According to r²SCAN+rVV10 with HSE06 band edges, an interstitial H atom in Bi₂Se₂S (space group Pnma) has an ε(+/-) − E_v of 1.34 eV and an E_c − ε(+/-) of 0.19 eV.